Computed values

Pt(111) with adsorbed O3 and no other surface species or termination layer, associative (non-dissociative) adsorption at 0.94 nm⁻²
functional: r2SCAN+rVV10
remark: at best metastable, as a reacted form is lower in r2SCAN+rVV10
minimum O-Pt distance between adsorbate O and surface Pt: 2.00 Å
largest adsorption-induced change in O-O bond length: 0.134 Å